At the HSE06 on r²SCAN geometries level, an In atom (bonded to 5 O; 3.08 Å from the defect) at interstitial H (charge -1; as H on metal; nearest metals In at 1.8 Å, In at 2.2 Å, In at 2.5 Å, In at 3.0 Å and In at 3.1 Å) in amorphous In-Ga mixed oxide with a molar In-to-Ga ratio of 3:1 (remark: such values missed their lab check, which had only other elements; a learned potential made the glass; usually not the lowest form at this charge) shows a ¹¹⁵In quadrupole coupling C_Q (eQV_zz/h) of 218 MHz. At the transition-state theory on optB88-vdW//r²SCAN+rVV10 level, the reaction O-H* + Hf(OiPr)4 → O-Hf(OiPr)3* + iPrOH (Hf(OiPr)4 = tetraisopropoxohafnium) at a full inhibitor layer of (dimethylamino)trimethylsilane (bound by SiMe3(NMe2) + H* → SiC3H9* + C2H7N; 2.8 per nm²) on OH-terminated amorphous SiO2 (4.1 OH nm⁻²) (at a gas pressure of 10 Pa, in a 1.45 nm² simulation cell) (remark: not checked against measurements; one patch of a glass that a learned potential made; the slab has a lower form; with estimated vibrations) shows a log10 of the net rate per site in s⁻¹ at 150 °C, ignoring competing reactions of -8.4, a log10 of the net rate per site in s⁻¹ at 250 °C, ignoring competing reactions of -8.0 and a log10 of the net rate per site in s⁻¹ at 350 °C, ignoring competing reactions of -7.8. At the r²SCAN on r²SCAN+rVV10 geometries level, the reaction Zr-O + H2O → Zr-OH + H-O of one molecule with one Zr-O bond in ZrSiO4 (amorphous) (avg. over 3 typical bond sites) (remark: barely checked against measurements; a learned potential made the glass; probably about 0.2 eV too low, to judge by coupled cluster on molecules; the search is unsure in glasses with a metal; at some sites the attacked bond doesn't fully break; at some sites a higher saddle may lie on the way; at some sites it includes a lasting rearrangement of the glass) shows a TS energy (relative to the isolated molecule and bare glass) of 1.42 eV. At the RPBE//rev-vdW-DF2 level, the reaction MoO(OH)I2* → MoOI2* + OH* on Mo(110) (remark: this method puts whole depositions too far uphill) shows a ΔE_rxn (species adsorbed separately) of -0.28 eV. According to r2SCAN, interstitial O in a metal/insulator/metal stack of amorphous HfO2 between W(110) electrodes, with 6.2 more O per nm² (interface 2, 1.4 Å from the electrode's surface plane, 8.8×10¹³ /cm²) (remark: one site in one model) has a Bader electron transfer from the defect to the electrode of -1.01, a d_min of the O atom (bond to W) of 2.11 Å and a Bader partial charge of O of -1.28 e. According to ωB97X-D3(BJ), gaseous GeHEt⁻ (doublet, anion of: ethylhydridogermanium) has a germanium–hydrogen distance (centre to ligand) of 1.623 Å, a germanium–carbon distance (centre to ligand) of 2.052 Å and a ∠C–Ge–H of 93 degrees. At the r2SCAN level, an In atom (bonded to 6 O; 3.99 Å from the defect) at an O vacancy holding one H (charge +1; as H on metal; the missing O was bonded to 3 In and 1 Zn; nearest metals In at 2.0 Å, Zn at 2.5 Å, In at 2.6 Å, In at 2.8 Å and In at 3.0 Å) in amorphous In-Zn mixed oxide with a molar In-to-Zn ratio of 5:1 (remark: not checked against measurements; a learned potential made the glass; without the cell's charged background, about 0.2 eV higher per unit of positive charge; with the core hole its sign may differ) shows an initial-state In 1s core-level binding energy shift relative to the In average in the defect-free film of -0.28 eV and an initial-state ΔBE(In 1s) vs. the same atom without the defect of 0.12 eV. At the ωB97X-D3(BJ) level, the gas-phase silylation HfF4 + Si2H6 → Hf(SiH3)F3 + SiH3F shows an entropy change of the reaction at 298 K and 1 bar of 18.7 J/(mol K) and a ΔZPVE from reactants to products of 1.1 kJ/mol. According to rev-vdW-DF2//r²SCAN+rVV10, the reaction NH2* + Hthd → thd* + NH3 (Hthd = 2,2,6,6-tetramethyl-3,5-heptanedione (enol)) on a-Si3N4 with an areal density of 4.3 per nm² for NH2 and 4.3 per nm² for NH (simulation cell cross-section 2.33 nm²) (remark: r2SCAN+rVV10 missed its lab check on barriers; a higher saddle may lie on the way; its edge-sharing tetrahedra may be unusually reactive; one patch of a glass that a learned potential made; the slab has a lower form) has a ΔE‡ (from the adsorbed state) of 1.00 eV and a transition-state energy relative to the separated reactants of 0.27 eV. At the B3LYP-D4/C-PCM level, the intermediate in the aqueous cleavage of the Si-F bond of Si(OSiH3)2(OH)-F (a cluster model of fluorinated SiO2) by OH⁻ (3 further explicit waters, etchant at 1 mol/L, associative path; at this point: adduct) shows a Si–F distance to the leaving group of 1.764 Å. At the r2SCAN level, the nitrogen-on-oxygen substitutional defect in amorphous indium-gallium-zinc oxide (In:Ga:Zn molar ratio of 2:3:1) (O position, pre-defect bond distances (Å): 1.91 (Ga), 1.95 (Zn), 1.98 (Zn), 2.20 (In)) (remark: a learned potential made the glass; not checked against measurements, and a related check on crystals missed; a single hole may be bound too weakly; one site in one model) shows a transition level ε(0/−) measured down from the CBM of 0.89 eV and a transition level ε(0/−) measured from the VBM of 0.71 eV. According to r2SCAN, a freestanding 0.95 nm (111) film of gold (Au) (Fm-3m) (4 ML thick) (remark: not checked against measurements) has a per-atom excess energy E_exc vs. bulk (0 K) of 0.202 eV atom⁻¹ and an excess energy per unit nominal surface area at 0 K of 0.88 J/m^2.